r²SCAN gives the (110) facet of SrIrCuO5 (C2/c) (slab thickness = 10.1 Å) a surface energy of 0.52 J/m².
HSE06 predicts that a Zn atom occupying a Cd lattice site (site 2 of 4) in MgCd4S2Se3 (Cm) (site fraction 1/12) has a calculated widest gap near the Fermi level of 1.800 eV and a calculated gap between filled and empty levels of 1.800 eV.
r²SCAN predicts that AuAgGe4P4 (P2/c) has a volume of 19.5 Å³ per atom.
MACE-MPA-0 (machine-learned potential) predicts that a neutral Ge interstitial in Cd4GeSiO8 (P2/m) (relative to the pure elements, supercell of 28 atoms) has a formation energy of 3.92 eV.
r²SCAN+D3(BJ)-ATM gives the (110) facet of CaCuO2 (Cmmm) (slab thickness = 13.5 Å) a surface energy of 1.52 J/m².
HSE06 gives RbTl2F7 (Cmmm) a formation energy of -2.12 eV per atom.
r²SCAN gives the (010) facet of ordered PbS0.25Se0.75 (C2/m) (slab thickness = 8.6 Å) a calculated band gap of 1.46 eV.
r²SCAN gives a Rh atom occupying an In lattice site in CsCl-type PdIn (6.25% Rh doping) a density of states within about 0.4 eV of the Fermi level of 0.335 states/eV per atom.
GGA-PBEsol predicts that a neutral O monovacancy (next to 4 Eu) in pyrochlore Eu2Sn2O7 (relative to the pure elements, supercell of 44 atoms) has a formation energy of 3.30 eV.
r²SCAN+SOC gives the (110) facet of ordered Nb2W0.5Mo2.5 (P4/mmm) (slab thickness = 4.5 Å) (remark: doubtful) a density of states within about 0.2 eV of the Fermi level of 1.393 states/eV per atom.
GGA-PBEsol predicts that a Si atom occupying an Al lattice site in Ti2Fe2RhPtAl2 (P-4m2) (site fraction 1/8) has a density of states within about 0.4 eV of the Fermi level of 0.531 states/eV per atom, a spin polarisation near the Fermi level of 45.98 %, a net spin moment of the cell of 4.95 μB and a largest spin moment on one atom of 0.911 μB.
HSE12s predicts that a neutral Si monovacancy (site 2 of 2) in LaThPt4Si4 (C2/m) (30 atoms per supercell) has a density of states within about 0.4 eV of the Fermi level of 0.407 states/eV per atom.